DFT results

clean Si(001)-2×1, band of the antisymmetric N-H stretch of NH2 bonded to Si (one mode per cell) at the reacting site after the step NH3(g) → NH2* + H* (at the two atoms of one dimer (bare Si and bare Si)), 2.4 nm² cell; r2SCAN+rVV10 (remark: not checked against measurements; the product may have lower forms); IR intensity per cell from the dynamic dipole normal to the surface 0.0 km/mol
AlN(10-10) passivated with one NH2 group on every outermost Al and one H atom on every outermost N, band of the wag of NH2 bonded to Al (mixed with the rock of NH2 bonded to Al; the higher in wavenumber of 2 such; 3 modes per cell) at the reacting site after the step N-H* + MoO2Cl2 → N-MoO2Cl* + HCl, 0.9 nm² cell; DFT-PBEsol (remark: not checked against measurements; the product may have lower forms); IR intensity per cell from the dynamic dipole normal to the surface 7.5 km/mol
a-SiO2 terminated by OH at an areal density of 4.1 nm⁻², band of the rock of CH3 bonded to N (mixed with the rock of CH3 bonded to C; the higher in wavenumber of 2 such; 2 modes per cell) at the reacting site before the step O-H* + (O)2Hf(NEtMe)2* → (O)3Hf(NEtMe)* + HNEtMe (earlier: Hf(NEtMe)4 binds at O-H and loses NEtMe as HNEtMe, then the grafted group loses NEtMe as HNEtMe to another O-H), 1.5 nm² cell; r2SCAN+rVV10 (remark: not checked against measurements; one small patch, and a learned potential made the glass); IR intensity per cell from the dynamic dipole normal to the surface 39 km/mol
uncovered (0001) face of ruthenium, band of the umbrella of CH3 bonded to Al and Ru (one mode per cell) at the reacting site after the step AlMe3 → AlMe2* + Me*, 1.0 nm² cell; r2SCAN+rVV10 (remark: not checked against measurements; the product may have lower forms); IR intensity per cell from the dynamic dipole normal to the surface 2.1 km/mol
(2×1)-reconstructed Si0.5Ge0.5(100) surface with each dimer atom capped by a single H, band of the Si-H stretch of SiH bonded to Ge and two Si (mixed with the Si-H stretch of SiH bonded to two Ge and Si; Si-H stretch of SiH bonded to three Ge; one mode per cell), 1.2 nm² cell; rev-vdW-DF2 (remark: not checked against measurements; one random arrangement of the alloy); IR intensity per cell from the dynamic dipole normal to the surface 3.4 km/mol
uncovered (110) face of molybdenum, band of the C-H stretch of CH3 bonded to three Mo (one mode per cell) at the reacting site after the step OMe* → O* + CH3* (earlier: OMe is adsorbed alone), 1.1 nm² cell; r2SCAN+rVV10 (remark: not checked against measurements; the product may have lower forms); IR intensity per cell from the dynamic dipole normal to the surface 0.0 km/mol
bare Al(111), band of the rock of CH3 bonded to N (the 3rd highest in wavenumber of 4 such; 2 modes per cell) at the reacting site after the step SiMe3(NMe2) → SiMe3* + NMe2*, 1.1 nm² cell; rev-vdW-DF2 (remark: not checked against measurements; the product may have lower forms); IR intensity per cell from the dynamic dipole normal to the surface 0.0 km/mol
hydroxyl-covered (0001) face of alpha-Al2O3 with 15.3 bridged OH groups/nm², band of the rock of CH3 bonded to C (mixed with the twist of CH2 bonded to C and Zn; wag of CH2 bonded to C and Zn; the lower in wavenumber of 2 such; 2 modes per cell) at the reacting site after the step O-SiMe3* + ZnEt2 → O-ZnEt* + SiMe3Et (earlier: SiMe3(NMe2) binds at O-H and loses NMe2 as HNMe2), 1.4 nm² cell; DFT-PBEsol (remark: not checked against measurements; another conformer than in r2SCAN+rVV10; the product may have lower forms; rough, from few k-points); integrated IR absorption intensity per cell, summed over both in-plane polarisations 21 km/mol
amorphous InGaZnO4 with 6.9 OH per nm², band of the torsion of CH3 bonded to C (2 modes per cell) at the reacting site before the step O-SiH2(NHtBu)* + H2O → O-SiH2(OH)* + tBuNH2 (earlier: SiH2(NHtBu)2 binds at O-H and loses NHtBu as tBuNH2), 1.2 nm² cell; rev-vdW-DF2 (remark: not checked against measurements; one small patch, and a learned potential made the glass); IR intensity per cell from the dynamic dipole normal to the surface 0.7 km/mol
(0001) surface of β-Si3N4 bearing 6.0 NH2 and 6.0 NH per square nanometer, band of the Si-N stretch of NH2 bonded to Si (mixed with the motion of the slab's own bonds; one mode per cell) at the reacting site before the step N-H* + B2H6 → N-B2H5* + H2, 1.5 nm² cell; DFT-PBEsol (remark: not checked against measurements); IR intensity per cell from the dynamic dipole normal to the surface 13 km/mol
Ge(100)-(2×1), with one H on each dimer atom, band of the N-C stretch of CH2 bonded to C and N (mixed with the N-C stretch of CH3 bonded to N; the higher in wavenumber of 2 such; one mode per cell) at the reacting site after the step Ge-H* + Hf(NEtMe)4 → Ge-NEtMe* + HfH(NEtMe)3, 1.3 nm² cell; rev-vdW-DF2 (remark: not checked against measurements; the product may have lower forms); IR intensity per cell from the dynamic dipole normal to the surface 0.9 km/mol
O-terminated TiN(111) (a full O layer at the next N sites) with H on 1/3 of the O atoms, band of the rock of CH3 bonded to Si (mixed with the antisymmetric Si-C stretch of CH3 bonded to Si; the 2nd highest in wavenumber of 3 such; 2 modes per cell) at the reacting site after the step O-H* + SiMe3(NMe2) → O-SiMe3* + HNMe2, 0.9 nm² cell; DFT-PBEsol (remark: not checked against measurements; an idealized termination; the product may have lower forms); IR intensity per cell from the dynamic dipole normal to the surface 0.0 km/mol
a-HfO2 terminated by OH at an areal density of 6.7 nm⁻², band of the torsion of OH bonded to Hf (one mode per cell) at the reacting site before the step O-H* + HfCl4 → O-HfCl3* + HCl, 1.2 nm² cell; rev-vdW-DF2 (remark: not checked against measurements; one small patch, and a learned potential made the glass); IR intensity per cell from the dynamic dipole normal to the surface 31 km/mol
uncovered (111) face of iridium, band of the C-H stretch of CH3 bonded to N (the 3rd highest in wavenumber of 3 such; one mode per cell) at the reacting site before the step NMe2* + H* → HNMe2 (earlier: HNMe2 dissociates at a bond to H), 1.0 nm² cell; r2SCAN+rVV10 (remark: not checked against measurements); IR intensity per cell from the dynamic dipole normal to the surface 4.2 km/mol
hydroxylated hexagonal La2O3(0001), with 10.0 OH per nm², band of the symmetric La-O stretch of OH bonded to Hf and two La (one mode per cell) at the reacting site after the step O-H* + O-HfCl3* → (O)2HfCl2* + HCl (earlier: HfCl4 binds at O-H and loses Cl as HCl), 1.2 nm² cell; DFT-PBEsol (remark: not checked against measurements; one of several forms of this termination; the product may have lower forms; less sure, as it couples to atoms that were held); IR intensity per cell from the dynamic dipole normal to the surface 0.1 km/mol
bare Rh(111), band of the C-H stretch of CH2 bonded to C and two Rh (mixed with the C-H stretch of CH3 bonded to C; the higher in wavenumber of 2 such; one mode per cell) at the reacting site before the step Et* + H* → C2H6 (earlier: C2H6 dissociates at a bond to H), 1.0 nm² cell; DFT-PBEsol (remark: not checked against measurements); IR intensity per cell from the dynamic dipole normal to the surface 2.4 km/mol
bare GaAs(110), band of the Ga-N stretch of N bonded to two C and Ga (mixed with the motion of the slab's own bonds; skeletal bend at N bonded to two C and Ga; the lower in wavenumber of 2 such; one mode per cell) at the reacting site after the step SiMe3(NMe2) → SiMe3* + NMe2*, 1.4 nm² cell; DFT-PBEsol (remark: not checked against measurements; the product may have lower forms; rough, from few k-points); integrated IR absorption intensity per cell, summed over both in-plane polarisations 3.9 km/mol
hydroxylated m-ZrO2(-111) (4.5 μ-OH per nm²), band of the bend of OH bonded to Hf and two Zr (the lower in wavenumber of 2 such; one mode per cell) at the reacting site after the step O-HfCl3* + H2O → O-HfCl2(OH)* + HCl (earlier: HfCl4 binds at O-H and loses Cl as HCl), 1.3 nm² cell; DFT-PBEsol (remark: not checked against measurements; the product may have lower forms; rough, from few k-points); integrated IR absorption intensity per cell, summed over both in-plane polarisations 45 km/mol